Crystal  Case  Functional  Remark  Result
thermal ALD of NiAl on Al-terminated NiAl(100) using Ni(Me-amd)2 followed by AlCl3 and then H2  doses: 10 Pa for 2 s then 100 Pa for 10 s then 100 Pa for 10 s, with 5 s purges, Me-amd: N,N'-dimethylacetamidinate  a mean-field microkinetic model on r²SCAN+rVV10//rev-vdW-DF2 (worse than guessing on published processes)  this model missed its lab check; growth from the precursor alone may be false; the precursor already loosens a ligand as it lands; the model has no sink for the precursor's carbon, so any that stays limits growth; unlimited, CVD-like growth from an endless supply of gas, off the film's composition, with solid C favoured; not yet steady  net Al GPC at 200 °C 0.029 atoms/nm²; net Ni GPC at 200 °C 4.2 atoms/nm²
thermal ALD of Al3Ti on Al-terminated Al3Ti(110) using Ti(CH3CH(CH3)O)4 followed by Al(CH3)3  doses: 10 Pa for 2 s then 100 Pa for 10 s, with 5 s purges  a mean-field microkinetic model on RPBE//rev-vdW-DF2 (worse than guessing on published processes)  this model missed its lab check; the model has no sink for the precursor's carbon, so any that stays limits growth; saturation is unsure, as dense layers rebuild the surface; no growth of Al3Ti, with solid C favoured; that may be false, as this functional puts deposition too far uphill  net Al GPC at 200 °C 0.00 atoms/nm²; net Ti GPC at 200 °C 0.00 atoms/nm²
thermal ALD of TiAl on Al-terminated γ-TiAl(110) from TiCl4, then Al(N(CH3)2)3, then H2  doses: 10 Pa for 2 s then 100 Pa for 10 s then 100 Pa for 10 s, with 5 s purges  a mean-field microkinetic model on optB88-vdW//rev-vdW-DF2 (worse than guessing on published processes)  this model missed its lab check; saturation is unsure, as dense layers rebuild the surface; no growth of TiAl, with solid TiC favoured; that may be false, as this functional puts deposition too far uphill  net Al GPC at 100 °C -0.0089 atoms/nm²; net Ti GPC at 100 °C 0.00 atoms/nm²; net Al GPC at 400 °C -0.019 atoms/nm²; net Ti GPC at 400 °C 0.00 atoms/nm²
thermal ALD of CuAl on Al/Cu-terminated η2-CuAl(001) (axes b < c < a) from Cu(acac)2, then Al(CH3CH(CH2)CH3)3  doses: 10 Pa for 2 s then 100 Pa for 10 s, with 5 s purges, acac: acetylacetonate  a mean-field microkinetic model on optB88-vdW//rev-vdW-DF2 (worse than guessing on published processes)  this model missed its lab check; growth from the precursor alone may be false; the precursor already loosens a ligand as it lands; the model has no sink for the precursor's carbon, so any that stays limits growth; saturation is unsure, as dense layers rebuild the surface; no growth of CuAl, with solid C favoured; that may be false, as this functional puts deposition too far uphill; the co-reactant alone keeps depositing its own metal  net Al GPC at 300 °C 0.00 atoms/nm²; net Cu GPC at 300 °C 0.00 atoms/nm²; net Al GPC at 400 °C 0.00 atoms/nm²; net Cu GPC at 400 °C 0.00 atoms/nm²